Computed values

PET-OMAD-S (machine-learned potential) gives Cd$_{5}$SnSeTe$_{5}$ (space group Cm) a compression modulus of 51 GPa.
PET-MAD-S 1.6 (machine-learned potential) gives CuAuPd$_{6}$ (space group P4/mmm) a compression modulus of 161 GPa.
PET-OMat-S (machine-learned potential) predicts that Fe$_{2}$Li$_{2}$Sr$_{3}$O$_{5}$Se$_{2}$ (space group I4/mmm) has a compression modulus of 74 GPa.
hybrid DFT (HSE06) predicts that ZnPt (space group Pmmn) has a compression modulus of 167 GPa.
DFT-PBEsol gives Cd$_{3}$SbCl$_{3}$ (space group Pm$\bar{3}$m) a compression modulus of 52 GPa.
PET-OMAD-S (machine-learned potential) predicts that Ge4SSeTe2 (space group Cmmm) has a compression modulus of 60 GPa.
hybrid DFT (HSE06) predicts that Mg2PtAl (space group P63/mmc) has a compression modulus of 96 GPa.
DFT (r2SCAN) gives Ga2Al5P4Bi3 (space group R3m) a compression modulus of 63 GPa.
DFT-PBEsol gives Co$_{2}$Ag$_{2}$In$_{3}$Sb$_{3}$ (space group P3m1) a compression modulus of 82 GPa.
DFT-PBEsol gives Al$_{3}$Ni$_{4}$W (space group I4/mmm) a compression modulus of 188 GPa.
HSEsol+SOC predicts that NaCl-type GaN has a compression modulus of 265 GPa. Experiment gives GaN (Fm-3m) a bulk modulus of 208 GPa (rock salt, high-pressure phase, bulk sample, high-pressure X-ray diffraction).
DFT (r2SCAN) predicts that RhMn$_{5}$ (space group P4/mmm) has a compression modulus of 95 GPa.
MACE-MPA-0 (machine-learned potential) gives MgCs$_{2}$Ge (space group Cmcm) (at the lattice parameters of Cs$_{2}$MgPb) a compression modulus of 5 GPa.
DFT (r2SCAN) gives Sn$_{2}$Pb$_{3}$MgSe$_{6}$ (space group P3m1) a compression modulus of 54 GPa.
Stillinger-Weber (force field) predicts that Cd$_{7}$Se$_{3}$Te$_{4}$ (space group R3m) has a compression modulus of 47 GPa.
DFT (r2SCAN) gives B$_{5}$P$_{2}$AsSb$_{2}$ (space group Imm2) a compression modulus of 133 GPa.
DFT-PBEsol gives MgMoNbC (space group P$\bar{3}$m1) a compression modulus of 135 GPa.
MACE-MPA-0 (machine-learned potential) gives PdHf$_{2}$Si$_{2}$ (space group C2/m) a compression modulus of 162 GPa.
PBEsol+D3(BJ) predicts that P2Se3 (space group P-3m1) (on the lattice of As2Se3) has a compression modulus of 27 GPa.
PET-OMat-S (machine-learned potential) predicts that Co$_{3}$MoSi$_{5}$ (space group P3m1) has a compression modulus of 159 GPa.
PET-MAD-S 1.6 (machine-learned potential) predicts that W$_{3}$V$_{2}$Nb$_{3}$ (space group Immm) has a compression modulus of 163 GPa.
PET-OMat-S (machine-learned potential) predicts that CrV$_{2}$NbN$_{4}$ (space group Cmmm) has a compression modulus of 252 GPa.
DFT (LDA) predicts that B4As3P (space group P-43m) has a compression modulus of 155 GPa.
DFT (r2SCAN) gives Sn$_{4}$Ca$_{2}$Ba (space group Immm) a compression modulus of 37 GPa.
MACE-MPA-0 (machine-learned potential) predicts that Ag3Cd2AsO6 (space group C2/m) has a compression modulus of 99 GPa.
DFT-PBEsol predicts that Hf2MoPt (space group P4/mmm) has a compression modulus of 189 GPa.
DFT-PBEsol gives Sn$_{2}$Zn$_{4}$Rh$_{8}$CdMg (space group I4/mmm) (at the lattice parameters of MgCdRh$_{8}$Zn$_{4}$Ge$_{2}$) a compression modulus of 234 GPa.
PET-OMat-S (machine-learned potential) predicts that MnCrSb$_{2}$O$_{8}$ (space group Cmmm) has a compression modulus of 164 GPa.
PET-OMAD-S (machine-learned potential) gives Sn$_{3}$Cd$_{2}$Pb$_{3}$S$_{8}$ (space group Cm) a compression modulus of 61 GPa.
PET-OMat-S (machine-learned potential) gives Bi$_{2}$SnZr$_{6}$ (space group P$\bar{6}$2m) a compression modulus of 99 GPa.
PET-OMat-S (machine-learned potential) gives TaMoN (space group P4/nmm) a compression modulus of 302 GPa.
PET-MAD-S 1.6 (machine-learned potential) predicts that CdCuAgY$_{3}$Al$_{3}$ (space group P$\bar{6}$) has a compression modulus of 71 GPa.